Computed values

Crystal; Symmetry; Case; Method; Result
PbLu2Te4; P2/m, no. 10; -; AMSET without the carriers' screening of phonons (r2SCAN's bands fitted to HSE06's, with spin-orbit coupling); "electron mobility at 600 K (AMSET) 23 cm²/(V s); AMSET-calculated power factor (PF) at 600 K, maximised over electron concentration 15.4 μW/(cm K²); n-type Seebeck coefficient S (10¹⁹ cm⁻³, 600 K, AMSET) -399 μV/K; ZT at optimal n-type doping (T = 600 K, assumed κL) 0.65; electron mobility μe at 600 K along the second-highest-mobility axis (AMSET) 21 cm²/(V s); 1/τ_POP (electrons, pure crystal, 600 K) 203.9 per ps"
Ag2ZnSiO4; Pc, no. 7; -; AMSET without the carriers' screening of phonons (r2SCAN's bands fitted to HSE06's, with spin-orbit coupling); "electron mobility at 600 K (AMSET) 16 cm²/(V s); AMSET-calculated power factor (PF) at 600 K, maximised over electron concentration 2.1 μW/(cm K²); n-type Seebeck coefficient S (10¹⁹ cm⁻³, 600 K, AMSET) -253 μV/K; ZT at optimal n-type doping (T = 600 K, assumed κL) 0.11; electron mobility μe at 600 K along the second-highest-mobility axis (AMSET) 16 cm²/(V s); 1/τ_POP (electrons, pure crystal, 600 K) 272.2 per ps"
stannite-type CuZn2InSe4; -; -; AMSET without the carriers' screening of phonons (r2SCAN's bands fitted to HSE06's, with spin-orbit coupling); "electron mobility at 600 K (AMSET) 247 cm²/(V s); AMSET-calculated power factor (PF) at 600 K, maximised over electron concentration 5.7 μW/(cm K²); n-type Seebeck coefficient S (10¹⁹ cm⁻³, 600 K, AMSET) -144 μV/K; ZT at optimal n-type doping (T = 600 K, assumed κL) 0.28; electron mobility μe at 600 K along the second-highest-mobility axis (AMSET) 247 cm²/(V s); 1/τ_POP (electrons, pure crystal, 600 K) 49.9 per ps"
AgZnInTe3; Cm; -; AMSET without the carriers' screening of phonons (r2SCAN's bands fitted to HSE06's, with spin-orbit coupling); "electron mobility at 600 K (AMSET) 381 cm²/(V s); n-type Seebeck coefficient S (10¹⁹ cm⁻³, 600 K, AMSET) -128 μV/K; electron mobility μe at 600 K along the second-highest-mobility axis (AMSET) 388 cm²/(V s); 1/τ_POP (electrons, pure crystal, 600 K) 36.1 per ps; fraction of electron scattering due to polar phonons in the pure crystal at 600 K 94 %; AMSET n-type conductivity at 600 K for n = 10¹⁹ cm⁻³ 357 S/cm"
ordered Mg0.2Zn0.8S; I-4, no. 82; temperature: 600, bands: hse06, carriers: electrons, doping: 19; AMSET without the carriers' screening of phonons (r2SCAN's bands fitted to HSE06's, with spin-orbit coupling); "electron mobility at 600 K (AMSET) 68 cm²/(V s); electron mobility μe at 600 K along the second-highest-mobility axis (AMSET) 68 cm²/(V s); fraction of electron scattering due to polar phonons in the pure crystal at 600 K 95 %; 1/τ_POP (electrons, pure crystal, 600 K) 105.0 per ps; electron drift mobility μ computed using AMSET at a carrier density of 10¹⁹ cm⁻³ and 600 K 50 cm²/(V s); AMSET n-type conductivity at 600 K for n = 10¹⁹ cm⁻³ 80 S/cm"
Ba2ZnSb2; Ibam, no. 72; -; AMSET without the carriers' screening of phonons (r2SCAN's bands fitted to HSE06's, with spin-orbit coupling); "electron mobility at 600 K (AMSET) 9 cm²/(V s); AMSET-calculated power factor (PF) at 600 K, maximised over electron concentration 10.8 μW/(cm K²); n-type Seebeck coefficient S (10¹⁹ cm⁻³, 600 K, AMSET) -423 μV/K; ZT at optimal n-type doping (T = 600 K, assumed κL) 0.43; electron mobility μe at 600 K along the second-highest-mobility axis (AMSET) 7 cm²/(V s); 1/τ_POP (electrons, pure crystal, 600 K) 217.5 per ps"
Cu4HfSe4; I-42m, no. 121; -; AMSET without the carriers' screening of phonons (r2SCAN's bands fitted to HSE06's, with spin-orbit coupling); "electron mobility at 600 K (AMSET) 82 cm²/(V s); AMSET-calculated power factor (PF) at 600 K, maximised over electron concentration 18.0 μW/(cm K²); n-type Seebeck coefficient S (10¹⁹ cm⁻³, 600 K, AMSET) -335 μV/K; ZT at optimal n-type doping (T = 600 K, assumed κL) 0.64; electron mobility μe at 600 K along the second-highest-mobility axis (AMSET) 113 cm²/(V s); 1/τ_POP (electrons, pure crystal, 600 K) 40.2 per ps"
Mg2In2Se5; P-3m1; -; AMSET without the carriers' screening of phonons (r2SCAN's bands fitted to HSE06's, with spin-orbit coupling); "electron mobility at 600 K (AMSET) 77 cm²/(V s); AMSET-calculated power factor (PF) at 600 K, maximised over electron concentration 2.6 μW/(cm K²); n-type Seebeck coefficient S (10¹⁹ cm⁻³, 600 K, AMSET) -161 μV/K; ZT at optimal n-type doping (T = 600 K, assumed κL) 0.14; electron mobility μe at 600 K along the second-highest-mobility axis (AMSET) 82 cm²/(V s); 1/τ_POP (electrons, pure crystal, 600 K) 130.1 per ps"
Tl3VSe4; I-43m, no. 217; -; AMSET without the carriers' screening of phonons (r2SCAN's bands fitted to HSE06's, with spin-orbit coupling); "electron mobility at 600 K (AMSET) 1 cm²/(V s); AMSET-calculated power factor (PF) at 600 K, maximised over electron concentration 7.0 μW/(cm K²); n-type Seebeck coefficient S (10¹⁹ cm⁻³, 600 K, AMSET) -588 μV/K; ZT at optimal n-type doping (T = 600 K, assumed κL) 0.36; electron mobility μe at 600 K along the second-highest-mobility axis (AMSET) 1 cm²/(V s); 1/τ_POP (electrons, pure crystal, 600 K) 586.9 per ps"
Ag2Ga2Se3S; C2; -; AMSET without the carriers' screening of phonons (r2SCAN's bands fitted to HSE06's, with spin-orbit coupling); "electron mobility at 600 K (AMSET) 148 cm²/(V s); n-type Seebeck coefficient S (10¹⁹ cm⁻³, 600 K, AMSET) -162 μV/K; electron mobility μe at 600 K along the second-highest-mobility axis (AMSET) 145 cm²/(V s); 1/τ_POP (electrons, pure crystal, 600 K) 69.2 per ps; fraction of electron scattering due to polar phonons in the pure crystal at 600 K 93 %; AMSET n-type conductivity at 600 K for n = 10¹⁹ cm⁻³ 180 S/cm"
PbCuAsO4; P2/c, no. 13; temperature: 600, bands: hse06, carriers: electrons, doping: 19; AMSET without the carriers' screening of phonons (r2SCAN's bands fitted to HSE06's, with spin-orbit coupling); "electron mobility at 600 K (AMSET) 4 cm²/(V s); electron mobility μe at 600 K along the second-highest-mobility axis (AMSET) 3 cm²/(V s); fraction of electron scattering due to polar phonons in the pure crystal at 600 K 99 %; 1/τ_POP (electrons, pure crystal, 600 K) 550.0 per ps; electron drift mobility μ computed using AMSET at a carrier density of 10¹⁹ cm⁻³ and 600 K 3 cm²/(V s); AMSET n-type conductivity at 600 K for n = 10¹⁹ cm⁻³ 5 S/cm"
Be2Sn2As3P; C2; -; AMSET without the carriers' screening of phonons (r2SCAN's bands fitted to HSE06's, with spin-orbit coupling); "electron mobility at 600 K (AMSET) 141 cm²/(V s); AMSET-calculated power factor (PF) at 600 K, maximised over electron concentration 37.7 μW/(cm K²); n-type Seebeck coefficient S (10¹⁹ cm⁻³, 600 K, AMSET) -346 μV/K; ZT at optimal n-type doping (T = 600 K, assumed κL) 1.02; electron mobility μe at 600 K along the second-highest-mobility axis (AMSET) 194 cm²/(V s); 1/τ_POP (electrons, pure crystal, 600 K) 30.1 per ps"
InGeSe; R-3m, no. 166; -; AMSET without the carriers' screening of phonons (r2SCAN's bands fitted to HSE06's, with spin-orbit coupling); "electron mobility at 600 K (AMSET) 786 cm²/(V s); n-type Seebeck coefficient S (10¹⁹ cm⁻³, 600 K, AMSET) -110 μV/K; electron mobility μe at 600 K along the second-highest-mobility axis (AMSET) 785 cm²/(V s); 1/τ_POP (electrons, pure crystal, 600 K) 22.7 per ps; fraction of electron scattering due to polar phonons in the pure crystal at 600 K 94 %; AMSET n-type conductivity at 600 K for n = 10¹⁹ cm⁻³ 658 S/cm"
BaLaCuTe3; Pnma; -; AMSET without the carriers' screening of phonons (r2SCAN's bands fitted to HSE06's, with spin-orbit coupling); "electron mobility at 600 K (AMSET) 16 cm²/(V s); AMSET-calculated power factor (PF) at 600 K, maximised over electron concentration 3.8 μW/(cm K²); n-type Seebeck coefficient S (10¹⁹ cm⁻³, 600 K, AMSET) -306 μV/K; ZT at optimal n-type doping (T = 600 K, assumed κL) 0.19; electron mobility μe at 600 K along the second-highest-mobility axis (AMSET) 11 cm²/(V s); 1/τ_POP (electrons, pure crystal, 600 K) 220.0 per ps"
stannite CuZn2GaSe4; -; -; AMSET without the carriers' screening of phonons (r2SCAN's bands fitted to HSE06's, with spin-orbit coupling); "electron mobility at 600 K (AMSET) 232 cm²/(V s); AMSET-calculated power factor (PF) at 600 K, maximised over electron concentration 5.6 μW/(cm K²); n-type Seebeck coefficient S (10¹⁹ cm⁻³, 600 K, AMSET) -149 μV/K; ZT at optimal n-type doping (T = 600 K, assumed κL) 0.27; electron mobility μe at 600 K along the second-highest-mobility axis (AMSET) 224 cm²/(V s); 1/τ_POP (electrons, pure crystal, 600 K) 50.2 per ps"
Pb2Sb2Te4S; P-3m1, no. 164; temperature: 600, bands: hse06, carriers: electrons, doping: 19; AMSET without the carriers' screening of phonons (r2SCAN's bands fitted to HSE06's, with spin-orbit coupling); "electron mobility at 600 K (AMSET) 233 cm²/(V s); electron mobility μe at 600 K along the second-highest-mobility axis (AMSET) 335 cm²/(V s); fraction of electron scattering due to polar phonons in the pure crystal at 600 K 95 %; 1/τ_POP (electrons, pure crystal, 600 K) 55.6 per ps; electron drift mobility μ computed using AMSET at a carrier density of 10¹⁹ cm⁻³ and 600 K 163 cm²/(V s); AMSET n-type conductivity at 600 K for n = 10¹⁹ cm⁻³ 264 S/cm"